{"formula": "ferric oxide (Fe2O3)", "sg": "C2/c", "observed": "Fe2O3 (α, R-3c): ordered moment = 4.9 μB (for Fe, 4.2 K); Fe2O3 (γ, cubic spinel structure, Fd-3m): saturation magnetisation = 0.503 T (powder)", "xc": "r2SCAN+U", "maximum on-site magnetic moment [Bohr magnetons]": 3.90, "saturation magnetic polarisation Js [T]": 0.00, "lowest energy among non-FM spin configurations, referenced to FM [meV per magnetic atom]": -216.4}
{"formula": "CrMnKTe2", "sg": "P42/mmc", "xc": "r2SCAN+rVV10", "maximum on-site magnetic moment [Bohr magnetons]": 4.13, "saturation magnetic polarisation Js [T]": 0.00, "lowest energy among non-FM spin configurations, referenced to FM [meV per magnetic atom]": -459}